Simulation summary

| formula | case | functional | remark | isotropic ⁶⁷Zn hyperfine coupling [MHz] | principal ⁶⁷Zn hyperfine value (smallest in size) [MHz] | principal ⁶⁷Zn hyperfine value (middle in size) [MHz] | principal ⁶⁷Zn hyperfine value (largest in size) [MHz] |
|---|---|---|---|---|---|---|---|
| amorphous InGaZnO_x (In/Ga/Zn molar ratio 1/2/1) | Zn atom (neighbours O at 1.89, 1.99 and 2.01 Å; nearest metal Ga at 2.91 Å; 1.77 Å from the defect) at an O vacancy (charge +1; the missing O was bonded to 2 Ga and 1 Zn; nearest metals Zn at 1.8 Å, Ga at 1.9 Å, Ga at 2.3 Å, Ga at 2.9 Å and Ga at 3.6 Å) | LAK on r2SCAN geometries | not checked against measurements; a learned potential made the glass; the isotropic part lacks core polarization; this form is never the stable one in HSE06 | 105 | 94.0 | 99.0 | 123 |
| amorphous Ga-Zn oxide (Ga:Zn = 1:5) | Zn atom (neighbours O at 1.78, 1.81 and 2.46 Å; nearest metal Zn at 2.83 Å; 2.32 Å from the defect) at an O vacancy (charge +1; the missing O was bonded to 1 Ga and 2 Zn; nearest metals Ga at 1.7 Å, Zn at 1.9 Å, Zn at 2.3 Å, Zn at 3.3 Å and Zn at 3.6 Å) | r²SCAN | not checked against measurements; a learned potential made the glass; the structure isn't a minimum in HSE06; the isotropic part lacks core polarization; this form is never the stable one in HSE06 | -17.6 | -15.7 | -16.5 | -20.5 |
| amorphous Ga-Zn mixed oxide with a molar Ga-to-Zn ratio of 5:1 | Zn atom (neighbours O at 2.01, 2.04, 2.05, 2.06 and 2.12 Å; nearest metal Ga at 2.93 Å; 5.01 Å from the defect) at an O vacancy (charge +1; the missing O was bonded to 2 Ga and 1 Zn; nearest metals Ga at 1.8 Å, Zn at 2.0 Å, Ga at 2.7 Å, Ga at 3.2 Å and Ga at 3.7 Å) | r²SCAN | not checked against measurements; a learned potential made the glass; the isotropic part lacks core polarization; this form is never the stable one in HSE06 | 11.6 | 11.0 | 11.2 | 12.6 |
| amorphous InGaZnO_x (In/Ga/Zn molar ratio 5/1/6) | Zn atom (neighbours O at 1.86, 1.95 and 1.98 Å; H at 1.75 Å; nearest metal Zn at 2.60 Å; 1.75 Å from the defect) at an O vacancy holding one H (charge 0; as H on metal; the missing O was bonded to 2 In and 2 Zn; nearest metals Zn at 1.9 Å, Zn at 2.1 Å, In at 2.1 Å, In at 2.3 Å and In at 3.7 Å) | r²SCAN | not checked against measurements; a learned potential made the glass; the isotropic part lacks core polarization; this form is never the stable one in HSE06 | 1.9 | -1.9 | -6.5 | 14.1 |
| a-InGaZnO4 (cooling rate 3 K/ps) | Zn atom (neighbours O at 1.92, 1.94 and 1.95 Å; nearest metal Ga at 2.89 Å; 1.7 Å from the defect) at an O vacancy (charge +1; the missing O was bonded to 2 Ga and 1 Zn; nearest metals Ga at 1.6 Å, Zn at 1.7 Å, Ga at 2.1 Å, Zn at 3.6 Å and Zn at 3.6 Å) | HSE06 on r2SCAN geometries | not checked against measurements; a learned potential made the glass; the isotropic part lacks core polarization; this form is never the stable one in HSE06 | 130 | 121 | 123 | 147 |
| amorphous Ga-Zn mixed oxide with a molar Ga-to-Zn ratio of 1:2 | Zn atom (neighbours O at 1.90, 1.92 and 2.11 Å; nearest metal Zn at 2.74 Å; 1.64 Å from the defect) with the most spin in its sphere at an O vacancy (charge +1; the missing O was bonded to 1 Ga and 3 Zn; nearest metals Zn at 1.6 Å, Zn at 1.9 Å, Zn at 2.2 Å, Ga at 3.2 Å and Zn at 3.2 Å) | HSE06 on r2SCAN geometries | not checked against measurements; a learned potential made the glass; the isotropic part lacks core polarization; this form is never the stable one in HSE06 | 254 | 241 | 246 | 273 |
| amorphous In-Zn mixed oxide with a molar In-to-Zn ratio of 1:2 | Zn atom (neighbours O at 1.96, 2.01 and 2.06 Å; nearest metal Zn at 2.63 Å; 1.77 Å from the defect) with the most spin in its sphere at an O vacancy (charge +1; the missing O was bonded to 3 Zn; nearest metals Zn at 1.7 Å, Zn at 1.8 Å, Zn at 2.1 Å, Zn at 2.9 Å and Zn at 3.2 Å) | LAK on r2SCAN geometries | not checked against measurements; a learned potential made the glass; it may ionize in a larger cell; the isotropic part lacks core polarization; this form is never the stable one in HSE06 | 287 | 275 | 278 | 308 |
| amorphous InGaZnO_x (In/Ga/Zn molar ratio 1/3/6) | Zn atom (neighbours O at 1.87, 1.91, 1.93 and 2.24 Å; nearest metal Zn at 2.94 Å; 4.67 Å from the defect) at an O vacancy (charge +1; the missing O was bonded to 2 Ga and 2 Zn; nearest metals Ga at 1.8 Å, Zn at 2.2 Å, Zn at 2.4 Å, Ga at 3.0 Å and Zn at 3.1 Å) | LAK on r2SCAN geometries | not checked against measurements; a learned potential made the glass; it may ionize in a larger cell; the isotropic part lacks core polarization; this form is never the stable one in HSE06 | 33.0 | 32.0 | 32.4 | 34.7 |
| amorphous In-Ga-Zn oxide (In:Ga:Zn = 1:1:2) | Zn atom (neighbours O at 1.84, 1.85 and 2.06 Å; nearest metal In at 2.81 Å; 1.91 Å from the defect) at an O vacancy (charge +1; the missing O was bonded to 3 In and 1 Zn; nearest metals Zn at 1.9 Å, In at 2.1 Å, In at 2.4 Å, In at 2.7 Å and Zn at 3.6 Å) | LAK on r2SCAN geometries | not checked against measurements; a learned potential made the glass; it may ionize in a larger cell; the isotropic part lacks core polarization; this form is never the stable one in HSE06 | 24.1 | 14.5 | 22.5 | 35.3 |
| amorphous In-Zn mixed oxide with a molar In-to-Zn ratio of 2:1 | Zn atom (neighbours O at 1.87, 1.94 and 2.00 Å; nearest metal In at 2.96 Å; 2.36 Å from the defect) at an O vacancy holding one H (charge 0; as H on metal; the missing O was bonded to 3 In; nearest metals In at 1.7 Å, Zn at 2.4 Å, In at 2.5 Å, Zn at 2.5 Å and Zn at 3.2 Å) | r²SCAN | not checked against measurements; a learned potential made the glass; the structure isn't a minimum in HSE06; it may ionize in a larger cell; the isotropic part lacks core polarization; this form is never the stable one in HSE06 | -13.5 | -6.8 | -14.2 | -19.5 |
| amorphous InGaZnO_x (In/Ga/Zn molar ratio 2/1/1) | Zn atom (neighbours O at 1.93, 1.96, 2.02 and 2.19 Å; nearest metal In at 2.96 Å; 2.16 Å from the defect) at an O vacancy (charge +1; the missing O was bonded to 3 In and 1 Zn; nearest metals In at 2.1 Å, Zn at 2.2 Å, In at 2.2 Å, In at 2.6 Å and Ga at 3.3 Å) | LAK on r2SCAN geometries | not checked against measurements; a learned potential made the glass; it may ionize in a larger cell; the isotropic part lacks core polarization; this form is never the stable one in HSE06 | 35.2 | 33.3 | 33.7 | 38.6 |
| amorphous In-Zn mixed oxide with a molar In-to-Zn ratio of 1:5 | Zn atom (neighbours O at 1.93, 1.98, 2.01 and 2.11 Å; H at 1.67 Å; nearest metal In at 2.95 Å; 1.67 Å from the defect) at interstitial H (charge 0; as H on metal; nearest metals Zn at 1.7 Å, Zn at 1.7 Å, Zn at 2.4 Å, Zn at 2.5 Å and Zn at 2.9 Å) | r²SCAN | a learned potential made the glass; the structure isn't a minimum in HSE06; the isotropic part lacks core polarization; this form is never the stable one in HSE06 | -45.6 | -25.9 | -49.7 | -61.4 |
| amorphous In-Ga-Zn oxide (In:Ga:Zn = 1:3:2) | Zn atom (neighbours O at 1.90, 1.91 and 2.00 Å; H at 1.85 Å; nearest metal Zn at 2.74 Å; 1.66 Å from the defect) at an O vacancy holding two H (charge +1; as one H on metal and a hydroxyl; the missing O was bonded to 2 Ga and 2 Zn; nearest metals Zn at 1.7 Å, Ga at 1.9 Å, Ga at 2.3 Å, Zn at 2.5 Å and Ga at 3.4 Å) | HSE06 on r2SCAN geometries | not checked against measurements; a learned potential made the glass; it may ionize in a larger cell; the isotropic part lacks core polarization; this form is never the stable one in HSE06 | 144 | 136 | 137 | 158 |
| amorphous In-Ga-Zn oxide (In:Ga:Zn = 2:3:1) | Zn atom (neighbours O at 1.95, 2.00, 2.01 and 2.03 Å; nearest metal Zn at 2.71 Å; 4.12 Å from the defect) at an O vacancy (charge +1; the missing O was bonded to 1 In and 2 Ga; nearest metals Ga at 1.8 Å, In at 2.1 Å, Ga at 2.6 Å, Ga at 3.4 Å and Ga at 3.7 Å) | LAK on r2SCAN geometries | not checked against measurements; a learned potential made the glass; the isotropic part lacks core polarization; this form is never the stable one in HSE06 | 11.4 | 11.1 | 11.1 | 12.0 |
| amorphous Ga-Zn mixed oxide with a molar Ga-to-Zn ratio of 1:1 | Zn atom (neighbours O at 2.03, 2.03, 2.03 and 2.18 Å; H at 1.81 Å; nearest metal Ga at 3.03 Å; 1.81 Å from the defect) at interstitial H (charge 0; as H on metal; nearest metals Zn at 1.7 Å, Zn at 1.8 Å, Ga at 3.2 Å, Ga at 3.3 Å and Ga at 3.3 Å) | HSE06 on r2SCAN geometries | a learned potential made the glass; the structure isn't a minimum in HSE06; the isotropic part lacks core polarization; this form is never the stable one in HSE06 | 2.9 | -2.4 | -6.3 | 17.4 |
| amorphous Ga-Zn oxide (Ga:Zn = 2:1) | Zn atom (neighbours O at 1.98, 1.98, 2.06 and 2.15 Å; nearest metal Ga at 2.82 Å; 2.01 Å from the defect) at an O vacancy (charge +1; the missing O was bonded to 2 Ga and 1 Zn; nearest metals Ga at 1.6 Å, Zn at 2.0 Å, Ga at 2.5 Å, Zn at 2.9 Å and Ga at 3.1 Å) | r²SCAN | not checked against measurements; a learned potential made the glass; the isotropic part lacks core polarization; this form is never the stable one in HSE06 | 41.9 | 37.2 | 40.4 | 48.1 |
| amorphous InGaZnO_x (In/Ga/Zn molar ratio 1/1/4) | Zn atom (neighbours O at 1.89, 1.95 and 1.99 Å; nearest metal Zn at 2.89 Å; 1.95 Å from the defect) at an O vacancy (charge +1; the missing O was bonded to 1 In and 3 Zn; nearest metals Zn at 1.7 Å, Zn at 1.9 Å, In at 2.1 Å, Zn at 2.5 Å and Ga at 3.6 Å) | HSE06 on r2SCAN geometries | not checked against measurements; a learned potential made the glass; it may ionize in a larger cell; the isotropic part lacks core polarization; this form is never the stable one in HSE06 | 90.0 | 83.0 | 86.0 | 101 |
| amorphous InGaZnO_x (In/Ga/Zn molar ratio 3/1/2) | Zn atom (neighbours O at 1.84, 1.93 and 1.95 Å; nearest metal Zn at 2.82 Å; 2.22 Å from the defect) at an O vacancy (charge +1; the missing O was bonded to 1 In, 1 Ga and 2 Zn; nearest metals In at 1.8 Å, Zn at 2.2 Å, Zn at 2.6 Å, Ga at 3.0 Å and Ga at 3.6 Å) | r²SCAN | not checked against measurements; a learned potential made the glass; the isotropic part lacks core polarization; this form is never the stable one in HSE06 | 17.5 | 13.1 | 15.5 | 23.9 |